{"formula": "Ag5Cu2", "sg": "I4/mmm", "case": "neutral Ag interstitial, 35-atom cell", "xc": "PBEsol", "density of states within about 0.4 eV of the Fermi level [states/eV per atom]": 0.273}
{"formula": "monoclinic MoZrTi2Se8", "sg": "C2/m", "case": "two-dimensional structure, 1 ML", "xc": "r2SCAN+rVV10", "net magnetic moment [μB per atom]": 0.2}
{"formula": "Pd3Ta", "case": "(10-10)-oriented film, approximately 14 Å in thickness, {10-10}-oriented in the parent hexagonal frame, platinum in place of the outermost palladium", "xc": "WC", "density of states within about 0.2 eV of the Fermi level [states/eV per atom]": 0.574}
{"formula": "AlFe3Ge", "case": "(10-11)-oriented film, thickness: approx. 8 Å, indexing: ordered cell", "xc": "r2SCAN", "net magnetic moment [μB per atom]": 1.4}
{"formula": "tetragonal Al4Cr(110)", "sg": "I4/m", "case": "d_slab = 9.1 Å", "xc": "PBEsol+DMFT", "largest lasting moment of a d shell in the paramagnet [μB]": 1.139, "largest instantaneous moment of a d shell [μB]": 2.259, "mass enhancement of the quasiparticles": 1.982}
{"formula": "monoclinic SnGe6Se3Te4", "sg": "Cm", "case": "neutral germanium vacancy (site 4 of 6), 42-atom cell, μ_i = μ_i(pure element)", "xc": "vdW-DF-cx", "remark": "doubtful: it includes the strain energy of another functional's geometry", "formation energy [eV]": 1.1}
{"formula": "tetragonal ZnZr5", "sg": "P4/mmm", "xc": "PBEsol", "density of states within about 0.2 eV of the Fermi level [states/eV per atom]": 1.211}
{"formula": "MnNb2S6", "sg": "C2/m", "xc": "HSE06", "remark": "not the ground state; doubtful: it includes the strain energy of another functional's geometry", "formation energy [eV per atom]": -0.9}
{"formula": "monoclinic Hf3Fe2Si4(010)", "sg": "C2/m", "case": "d_slab = 3.9 Å", "xc": "HSE06", "density of states within about 0.2 eV of the Fermi level [states/eV per atom]": 0.196, "spin polarisation near the Fermi level [%]": 23.61, "largest spin moment on one atom [μB]": 2.774}
{"formula": "La2MoO5", "sg": "I4/m", "xc": "HISS", "remark": "doubtful", "calculated widest gap near the Fermi level [eV]": 1.806}
{"formula": "MoPt2-type Pt2W", "xc": "PBEsol", "density of states within about 0.4 eV of the Fermi level [states/eV per atom]": 0.515}
{"formula": "PtTeSe4", "case": "neutral selenium vacancy (next to 2 Pt and 1 Te) in a sheet, 36 atoms/cell", "xc": "r2SCAN", "electron affinity [eV]": 4.9}
{"formula": "rhombohedral Ga4Mn3(10-11)", "sg": "R-3m", "case": "d_slab = 10.6 Å", "xc": "PBEsol", "net magnetic moment [μB per atom]": 1.1}
{"formula": "Ca4In3", "sg": "R-3", "case": "neutral Ca vacancy (next to 2 Ca and 6 In), 28-atom cell", "xc": "PBEsol", "density of states within about 0.4 eV of the Fermi level [states/eV per atom]": 0.577}
{"formula": "orthorhombic Al2PdPt2Zr3Mg(010)", "sg": "Amm2", "case": "d_slab = 18.6 Å", "xc": "r2SCAN", "surface energy [J/m²]": 2.1}
{"formula": "hexagonal AgK3F4", "sg": "P63/mmc", "xc": "PBEsol", "remark": "doubtful", "hole mass (harmonic mean over directions) [m_e]": 2.247}
{"formula": "tetragonal CrV3(110)", "sg": "P4/mmm", "case": "d_slab = 4.1 Å", "xc": "r2SCAN", "mean distance to the nearest neighbour [Å]": 2.336, "distance between the film's outermost nuclei [Å]": 1.919, "shortest distance between two atoms [Å]": 2.301}
{"formula": "cubic Ta2Ca2O7", "sg": "Fd-3m", "xc": "AK13", "calculated widest gap near the Fermi level [eV]": 2.615, "calculated gap between filled and empty levels [eV]": 2.615}
{"formula": "orthorhombic Sc2Si3", "sg": "Fdd2", "xc": "r2SCAN+SOC", "density of states within about 0.4 eV of the Fermi level [states/eV per atom]": 0.357}
{"formula": "orthorhombic SnPb3SSe3", "sg": "Amm2", "xc": "SCAN+rVV10", "calculated widest gap near the Fermi level [eV]": 0.223, "calculated gap between filled and empty levels [eV]": 0.223}
{"formula": "monoclinic Mo2SSeTe2", "sg": "C2/m", "case": "two-dimensional structure, layer count 2", "xc": "mBEEF", "ionization potential [eV]": 4.4}
{"formula": "cubic In2Ir(110)", "sg": "Fm-3m", "case": "d_slab = 4.5 Å", "xc": "optB88-vdW", "work function [eV]": 4.5}
{"formula": "tetragonal Hf2Ge", "sg": "I4/mcm", "xc": "optB88-vdW", "remark": "doubtful: it includes the strain energy of another functional's geometry", "formation energy [eV per atom]": -0.6}
{"formula": "orthorhombic SnRh6Mg5", "sg": "Cmmm", "xc": "HSE06", "density of states within about 0.4 eV of the Fermi level [states/eV per atom]": 0.318}